r2SCAN run on Al2B (P-3m1) finished: density of electronic states g(E) within roughly 0.2 eV on either side of the Fermi level = 0.242 states/eV per atom, Drude plasma energy ħω_p averaged over directions = 9.494 eV, intraband plasma frequency ωp (E ∥ ab) = 9.725 eV, ħω_p,c = 9.015 eV, bulk resistivity × MFP, directional mean = 7.438 10⁻¹⁶ Ω m², basal-plane ρλ = 7.144 10⁻¹⁶ Ω m²